Relaxed structures from a DFT study of Ge on As's site at the Ga core of the 30° Shockley partial in GaAs (F-43m)

They can include metastable forms and reference structures, such as a clean host or a free molecule. Learned potentials proposed many of the starting structures, and made any amorphous part.

The defect in the dipole's cell (As287Ga288Ge, charge -1), relaxed in r2SCAN:
576
Lattice="21.4436 -19.6645 0.9696 20.3312 19.6645 -0.8532 0 0 16.0337" pbc="T T T"
As 12.493 9.408 -0.359
Ga 28.722 10.223 -0.286
As 17.196 6.133 -0.183
As 24.151 6.12 -0.152
Ga 19.517 6.942 -0.151
Ga 26.457 6.935 -0.205
As 19.488 9.394 -0.163
As 26.425 9.388 -0.209
Ga 14.826 10.222 -0.233
Ga 21.804 10.207 -0.157
As 14.851 12.68 -0.205
As 21.914 2.849 -0.072
Ga 17.262 3.683 -0.118
Ga 24.221 3.666 -0.098
As 21.805 12.662 -0.122
Ga 17.18 13.49 -0.132
Ga 24.113 13.478 -0.15
As 24.137 15.932 -0.074
Ga 22.028 0.396 0.045
As 17.249 15.945 -0.046
Ga 19.577 16.775 -0.018
As 12.969 -0.456 0.142
Ga 15.215 0.414 0.053
Ga 26.872 -2.868 0.232
Ga 12.987 -2.917 0.288
Ge 31.645 -3.576 0.394
Ga 10.729 -6.305 0.471
Ga 31.629 -6.01 0.486
As 10.757 -3.896 0.477
As 8.391 -7.007 0.597
Ga 6.099 -2.9 0.721
Ga 33.937 -2.823 0.864
As 6.139 -0.425 0.86
Ga 3.9 0.444 0.968
As 41.222 -0.425 1.101
Ga 38.929 0.407 1.162
As 4.218 2.886 1.204
As 34.181 -0.372 1.299
Ga 6.579 3.691 1.267
As 6.636 6.147 1.368
Ga 34.486 3.742 1.507
As 34.524 6.187 1.538
Ga 8.981 6.939 1.557
Ga 11.333 10.263 1.624
As 11.427 2.811 1.683
As 32.188 2.99 1.677
As 13.69 6.131 1.722
Ga 29.908 6.993 1.673
As 29.89 9.434 1.695
As 9.582 -0.62 1.765
Ga 13.744 3.677 1.798
Ga 27.681 3.676 1.848
As 27.62 6.134 1.79
Ga 16.018 6.948 1.806
As 16 9.403 1.785
As 22.961 9.388 1.843
Ga 18.325 10.215 1.839
Ga 25.27 10.201 1.804
As 25.262 12.653 1.835
As 18.434 2.856 1.91
As 25.383 2.852 1.91
Ga 20.747 3.669 1.92
As 20.68 6.122 1.862
Ga 22.993 6.934 1.853
As 18.338 12.67 1.874
Ga 20.657 13.487 1.894
As 23.221 -0.422 2.047
As 30.034 -0.407 1.962
Ga 25.526 0.396 2.006
As 20.71 15.943 1.978
Ga 23.024 16.775 1.959
As 16.278 -0.416 2.114
Ga 11.765 0.398 2.076
Ga 18.577 0.407 2.069
As 18.726 -16.791 2.211
Ga 21.036 -15.959 2.177
As 21.042 -3.686 2.19
Ga 16.409 -2.869 2.217
Ga 23.357 -2.874 2.19
As 21.103 -13.503 2.252
Ga 16.495 -12.671 2.313
Ga 23.423 -12.683 2.261
As 16.5 -10.22 2.336
As 23.448 -10.228 2.289
Ga 18.809 -9.406 2.291
Ga 25.773 -9.41 2.33
As 18.788 -6.954 2.274
As 25.77 -6.955 2.305
Ga 21.101 -6.139 2.257
As 14.115 -3.704 2.307
As 28.042 -3.67 2.294
Ga 30.382 -2.838 2.282
Ga 14.155 -6.158 2.353
Ga 28.1 -6.125 2.364
Ga 9.556 -3.009 2.409
Ga 32.172 0.641 2.364
As 30.451 -10.254 2.481
Ga 11.875 -9.442 2.468
As 11.86 -6.998 2.497
As 32.792 -6.94 2.525
Ga 7.233 -6.201 2.616
As 7.251 -3.756 2.67
Ga 7.493 0.417 2.747
Ga 35.125 -6.141 2.758
As 35.194 -3.683 2.833
Ga 37.538 -2.895 2.943
As 2.832 -0.424 2.977
Ga 0.546 0.419 3.037
As 37.791 -0.438 3.152
Ga 35.509 0.371 3.249
As 7.795 2.83 3.259
As 35.616 2.86 3.466
Ga 10.169 3.591 3.608
As 10.164 6.074 3.594
Ga 33.377 6.987 3.562
Ga 31.082 3.843 3.69
As 31.049 6.26 3.681
Ga 12.495 6.932 3.702
As 12.497 9.401 3.652
Ga 28.736 10.223 3.719
As 14.928 2.853 3.846
As 28.836 2.868 3.846
As 17.191 6.125 3.826
Ga 26.465 6.947 3.8
As 19.49 9.393 3.844
As 26.431 9.399 3.798
Ga 14.827 10.224 3.778
As 14.846 12.685 3.804
As 21.918 2.851 3.934
Ga 17.255 3.672 3.895
Ga 24.223 3.667 3.908
As 24.159 6.123 3.854
Ga 19.513 6.938 3.859
Ga 21.807 10.209 3.851
As 21.817 12.667 3.885
Ga 17.177 13.488 3.883
Ga 24.129 13.487 3.857
As 24.181 15.947 3.93
Ga 22.064 0.4 4.042
Ga 28.914 0.385 3.976
As 17.238 15.944 3.976
Ga 19.562 16.774 3.997
As 19.767 -0.419 4.064
As 26.627 -0.423 4.058
Ga 15.057 0.41 4.087
As 22.182 -16.783 4.174
Ga 17.575 -15.963 4.234
Ga 24.51 -15.95 4.185
As 17.576 -3.691 4.218
As 24.52 -3.692 4.225
Ga 19.879 -2.871 4.185
As 12.732 -0.435 4.199
As 17.638 -13.504 4.301
As 24.583 -13.496 4.269
Ga 19.947 -12.683 4.265
Ga 26.915 -12.679 4.331
As 19.963 -10.227 4.293
As 26.952 -10.219 4.349
Ga 22.28 -9.41 4.289
As 15.326 -6.964 4.342
As 22.264 -6.956 4.271
Ga 17.63 -6.143 4.28
Ga 24.587 -6.145 4.292
Ga 12.939 -2.884 4.3
Ga 26.84 -2.871 4.252
As 13.048 -10.241 4.439
Ga 15.347 -9.413 4.352
As 29.303 -6.926 4.402
As 31.657 -3.579 4.403
Ga 29.288 -9.396 4.456
Ga 10.67 -6.142 4.488
Ga 31.641 -6.058 4.491
As 10.636 -3.662 4.501
As 8.383 -6.993 4.604
Ga 6.168 -2.901 4.723
Ga 34.036 -2.857 4.848
As 6.416 -0.437 4.818
Ga 4.088 0.418 4.939
Ga 32.255 0.642 4.85
As 41.154 -0.425 5.132
Ga 38.864 0.412 5.205
As 4.247 2.875 5.203
As 34.379 -0.437 5.277
Ga 6.595 3.681 5.26
As 6.647 6.142 5.365
Ga 34.507 3.751 5.488
As 34.532 6.193 5.547
As 32.226 2.97 5.637
Ga 8.987 6.937 5.557
Ga 11.332 10.26 5.625
As 11.385 2.787 5.714
As 13.679 6.111 5.736
Ga 29.902 7.003 5.711
As 29.888 9.442 5.715
Ga 13.725 3.65 5.816
Ga 27.669 3.686 5.831
As 27.614 6.142 5.801
Ga 16.011 6.937 5.815
As 15.999 9.394 5.791
Ga 18.326 10.207 5.846
Ga 25.269 10.197 5.814
As 25.257 12.647 5.849
As 30.241 -0.355 5.944
As 18.439 2.856 5.916
As 25.374 2.854 5.921
Ga 20.751 3.669 5.927
As 20.682 6.121 5.868
Ga 22.995 6.933 5.858
As 22.96 9.386 5.85
As 18.344 12.663 5.879
Ga 20.662 13.486 5.897
Ga 18.595 0.407 6.041
Ga 25.485 0.398 6.047
As 20.72 15.942 5.976
Ga 23.033 16.781 5.953
As 16.302 -0.422 6.06
As 23.192 -0.424 6.076
As 18.714 -16.788 6.224
Ga 21.028 -15.956 6.189
As 21.034 -3.688 6.207
Ga 16.41 -2.874 6.21
Ga 23.346 -2.875 6.207
As 21.1 -13.5 6.262
Ga 16.501 -12.668 6.32
Ga 23.419 -12.675 6.271
As 16.501 -10.218 6.349
As 23.45 -10.219 6.297
Ga 18.81 -9.405 6.303
Ga 25.778 -9.403 6.341
As 18.786 -6.953 6.289
As 25.777 -6.945 6.313
Ga 14.159 -6.162 6.347
Ga 21.098 -6.14 6.27
As 14.117 -3.709 6.285
As 28.076 -3.657 6.287
Ga 30.412 -2.791 6.321
Ga 11.625 0.386 6.273
Ga 11.875 -9.445 6.443
As 11.863 -7.003 6.438
Ga 28.11 -6.118 6.379
As 30.452 -10.254 6.488
As 32.791 -6.933 6.545
Ga 7.227 -6.213 6.634
Ga 9.523 -3.007 6.626
As 7.225 -3.773 6.716
Ga 35.131 -6.147 6.777
As 35.176 -3.688 6.879
As 2.871 -0.416 6.916
Ga 7.35 0.438 6.948
Ga 37.524 -2.881 6.959
Ga 0.58 0.421 6.994
As 37.704 -0.42 7.205
As 9.515 -0.613 7.256
Ga 35.403 0.437 7.336
As 7.757 2.857 7.288
As 35.597 2.898 7.483
Ga 10.148 3.608 7.631
As 10.155 6.086 7.605
Ga 33.369 6.992 7.57
Ga 31.085 3.723 7.675
As 31.067 6.178 7.678
Ga 12.49 6.936 7.709
As 12.496 9.407 7.657
Ga 28.722 10.223 7.731
As 28.812 2.882 7.839
As 17.197 6.131 7.834
Ga 26.455 6.939 7.813
As 26.424 9.39 7.809
Ga 14.831 10.217 7.784
As 14.857 12.676 7.812
Ga 29.006 0.434 7.91
As 14.95 2.849 7.852
As 21.912 2.85 7.946
Ga 17.263 3.681 7.899
Ga 24.218 3.668 7.919
As 24.15 6.121 7.865
Ga 19.518 6.94 7.866
As 19.491 9.393 7.854
Ga 21.806 10.206 7.859
As 21.807 12.661 7.895
Ga 17.187 13.487 7.886
Ga 24.115 13.478 7.867
As 24.14 15.932 7.941
As 26.701 -0.412 8.033
As 17.253 15.943 7.972
Ga 19.581 16.776 7.998
As 19.722 -0.417 8.082
Ga 15.216 0.412 8.07
Ga 22.025 0.397 8.062
As 22.191 -16.783 8.174
Ga 17.574 -15.962 8.249
Ga 24.519 -15.953 8.183
As 17.557 -3.687 8.229
As 24.541 -3.684 8.226
Ga 19.862 -2.869 8.196
As 12.969 -0.456 8.159
As 17.636 -13.503 8.312
As 24.587 -13.498 8.268
Ga 19.946 -12.683 8.276
Ga 26.921 -12.69 8.333
As 19.967 -10.226 8.302
Ga 22.284 -9.408 8.3
As 22.272 -6.953 8.279
Ga 17.617 -6.14 8.291
Ga 24.595 -6.138 8.302
Ga 12.987 -2.917 8.305
Ga 26.867 -2.862 8.255
As 13.026 -10.221 8.448
As 26.952 -10.227 8.357
Ga 15.335 -9.413 8.362
As 15.31 -6.96 8.353
As 29.296 -6.933 8.417
As 31.643 -3.586 8.415
Ga 29.287 -9.405 8.466
Ga 10.729 -6.305 8.488
Ga 31.629 -6.066 8.512
As 10.756 -3.896 8.494
As 8.391 -7.007 8.614
Ga 6.101 -2.899 8.737
Ga 33.999 -2.813 8.881
As 6.14 -0.425 8.877
Ga 3.901 0.445 8.985
As 41.222 -0.424 9.118
Ga 38.929 0.408 9.18
As 4.219 2.887 9.222
As 34.16 -0.369 9.302
Ga 6.58 3.691 9.284
As 6.636 6.148 9.386
Ga 34.486 3.742 9.525
As 34.523 6.186 9.554
Ga 8.982 6.936 9.574
Ga 11.331 10.258 9.636
As 11.427 2.81 9.7
As 32.187 2.99 9.693
As 13.692 6.127 9.736
Ga 29.907 6.993 9.689
As 29.889 9.434 9.712
As 9.582 -0.621 9.782
Ga 13.745 3.673 9.813
As 27.619 6.135 9.806
Ga 16.019 6.946 9.822
As 16.003 9.4 9.802
Ga 25.27 10.202 9.822
As 18.433 2.856 9.928
As 25.381 2.853 9.926
Ga 20.747 3.669 9.938
Ga 27.679 3.677 9.865
As 20.68 6.122 9.88
Ga 22.993 6.935 9.871
As 22.961 9.388 9.86
Ga 18.327 10.212 9.855
As 18.342 12.668 9.891
As 25.262 12.654 9.853
Ga 20.66 13.486 9.91
As 30.04 -0.413 9.97
Ga 25.521 0.397 10.026
As 20.715 15.942 9.992
Ga 23.027 16.775 9.974
As 16.277 -0.417 10.131
As 23.217 -0.422 10.063
Ga 11.766 0.397 10.092
Ga 18.576 0.407 10.087
As 18.727 -16.791 10.228
Ga 21.038 -15.958 10.194
As 21.04 -3.686 10.206
Ga 16.407 -2.869 10.235
Ga 23.355 -2.874 10.209
As 21.104 -13.503 10.269
Ga 16.494 -12.672 10.33
Ga 23.424 -12.683 10.279
As 23.449 -10.227 10.306
Ga 18.808 -9.407 10.308
Ga 25.775 -9.411 10.35
As 18.787 -6.954 10.291
As 25.769 -6.955 10.323
Ga 21.1 -6.139 10.274
As 14.114 -3.704 10.325
As 28.054 -3.677 10.304
Ga 30.384 -2.828 10.347
As 16.5 -10.221 10.353
Ga 14.154 -6.159 10.37
Ga 28.099 -6.132 10.399
Ga 9.556 -3.009 10.426
Ga 32.166 0.649 10.404
As 30.45 -10.255 10.502
Ga 11.874 -9.442 10.485
As 11.86 -6.998 10.514
As 32.793 -6.933 10.556
Ga 7.233 -6.2 10.633
As 7.251 -3.755 10.688
Ga 35.136 -6.15 10.776
Ga 7.493 0.417 10.764
As 35.19 -3.693 10.865
Ga 37.544 -2.894 10.956
As 2.832 -0.424 10.993
Ga 0.546 0.42 11.055
As 37.786 -0.439 11.168
Ga 35.498 0.358 11.273
As 7.795 2.829 11.276
As 35.613 2.852 11.481
Ga 10.169 3.59 11.625
As 10.164 6.073 11.611
Ga 33.376 6.987 11.579
Ga 31.08 3.841 11.708
As 31.048 6.259 11.697
Ga 12.495 6.929 11.713
As 12.498 9.397 11.663
Ga 28.735 10.223 11.736
As 17.19 6.125 11.844
Ga 26.465 6.946 11.817
As 26.431 9.399 11.815
Ga 14.827 10.222 11.793
As 14.847 12.682 11.825
As 14.927 2.853 11.863
As 28.836 2.861 11.855
Ga 17.254 3.672 11.912
Ga 24.222 3.667 11.926
As 24.159 6.123 11.871
Ga 19.513 6.938 11.876
As 19.49 9.393 11.862
Ga 21.807 10.21 11.868
As 21.817 12.667 11.902
Ga 17.178 13.487 11.897
Ga 24.129 13.488 11.875
As 24.181 15.947 11.948
Ga 28.91 0.378 11.995
As 21.918 2.851 11.951
As 17.243 15.942 11.988
Ga 19.565 16.773 12.009
As 19.767 -0.419 12.081
As 26.623 -0.427 12.071
Ga 15.057 0.41 12.105
Ga 22.063 0.4 12.06
As 22.182 -16.783 12.191
Ga 24.51 -15.951 12.202
As 17.576 -3.691 12.235
As 24.528 -3.692 12.234
Ga 19.879 -2.871 12.202
As 12.732 -0.435 12.216
Ga 17.573 -15.968 12.25
As 17.636 -13.507 12.317
As 24.583 -13.496 12.286
Ga 19.945 -12.685 12.282
Ga 26.915 -12.68 12.349
As 19.963 -10.228 12.309
Ga 22.279 -9.411 12.307
As 22.264 -6.957 12.287
Ga 17.63 -6.143 12.297
Ga 24.587 -6.145 12.313
Ga 12.939 -2.884 12.318
Ga 26.851 -2.875 12.28
As 26.951 -10.22 12.368
Ga 15.347 -9.414 12.369
As 15.326 -6.964 12.358
As 29.301 -6.928 12.43
As 31.647 -3.577 12.419
As 13.047 -10.241 12.456
Ga 29.287 -9.398 12.48
Ga 10.67 -6.142 12.505
Ga 31.638 -6.058 12.528
As 10.636 -3.662 12.518
As 8.383 -6.993 12.622
Ga 6.168 -2.901 12.74
As 6.416 -0.437 12.835
Ga 34.032 -2.859 12.884
Ga 32.241 0.639 12.89
Ga 4.088 0.417 12.956
As 41.151 -0.426 13.147
Ga 38.86 0.41 13.225
As 4.247 2.874 13.22
As 34.37 -0.437 13.302
Ga 6.594 3.68 13.277
As 6.646 6.14 13.382
Ga 34.507 3.749 13.505
As 34.532 6.192 13.563
Ga 8.986 6.937 13.574
Ga 11.333 10.258 13.635
As 11.385 2.787 13.731
As 32.225 2.972 13.656
Ga 29.902 7.003 13.728
As 29.888 9.441 13.732
Ga 13.724 3.652 13.833
Ga 27.672 3.681 13.845
As 13.677 6.113 13.752
As 27.615 6.138 13.815
Ga 16.009 6.938 13.831
As 15.996 9.395 13.809
Ga 25.268 10.197 13.831
As 30.225 -0.366 13.948
As 18.439 2.856 13.934
As 25.376 2.852 13.936
Ga 20.751 3.669 13.944
As 20.682 6.122 13.886
Ga 22.995 6.933 13.875
As 22.96 9.386 13.868
Ga 18.323 10.209 13.863
As 25.256 12.647 13.867
As 18.341 12.665 13.897
Ga 20.66 13.486 13.914
As 20.718 15.943 13.992
Ga 23.031 16.781 13.969
As 16.302 -0.422 14.077
As 23.194 -0.425 14.092
Ga 18.595 0.407 14.058
Ga 25.488 0.395 14.066
As 18.713 -16.789 14.24
Ga 21.027 -15.957 14.206
As 21.038 -3.688 14.222
Ga 16.41 -2.874 14.227
Ga 23.352 -2.877 14.221
As 21.098 -13.501 14.279
Ga 16.5 -12.669 14.337
Ga 23.418 -12.676 14.288
As 23.448 -10.221 14.314
Ga 18.81 -9.406 14.32
As 18.786 -6.953 14.305
As 25.778 -6.946 14.33
Ga 21.099 -6.14 14.286
As 14.118 -3.709 14.302
As 28.09 -3.65 14.297
Ga 11.625 0.387 14.29
As 16.501 -10.218 14.366
Ga 25.776 -9.403 14.36
Ga 14.16 -6.162 14.364
Ga 28.109 -6.11 14.41
Ga 30.447 -2.796 14.399
As 30.452 -10.257 14.508
Ga 11.875 -9.445 14.459
As 11.864 -7.003 14.454
As 32.788 -6.948 14.568
Ga 9.522 -3.007 14.643
Ga 7.226 -6.213 14.652
As 7.225 -3.773 14.733
Ga 35.121 -6.14 14.791
As 35.183 -3.686 14.906
As 2.87 -0.416 14.932
Ga 37.522 -2.887 14.967
Ga 0.578 0.419 15.01
Ga 7.35 0.438 14.965
As 37.702 -0.423 15.221
As 9.515 -0.613 15.273
As 7.757 2.856 15.305
Ga 35.402 0.438 15.365
As 35.598 2.9 15.499
Ga 10.147 3.61 15.648
As 10.154 6.086 15.623
Ga 33.37 6.992 15.586
Ga 31.084 3.725 15.694
As 31.068 6.18 15.695
Ga 12.489 6.94 15.726
Ga 29.014 0.435 15.929
As 14.949 2.852 15.869
As 28.812 2.883 15.855
As 26.706 -0.414 16.049
As 19.724 -0.417 16.099
As 22.189 -16.785 16.19
Ga 24.516 -15.956 16.2
As 17.559 -3.686 16.245
As 24.542 -3.684 16.241
Ga 19.865 -2.869 16.211
Ga 17.574 -15.961 16.266
As 17.636 -13.502 16.329
As 24.583 -13.502 16.285
Ga 19.946 -12.682 16.293
Ga 26.917 -12.694 16.35
As 19.967 -10.226 16.319
Ga 22.283 -9.408 16.316
As 22.271 -6.954 16.296
Ga 17.618 -6.14 16.307
Ga 24.594 -6.138 16.318
As 26.947 -10.235 16.373
Ga 15.335 -9.412 16.378
As 15.311 -6.96 16.37
As 29.305 -6.942 16.432
As 13.026 -10.221 16.465
Ga 29.277 -9.402 16.482
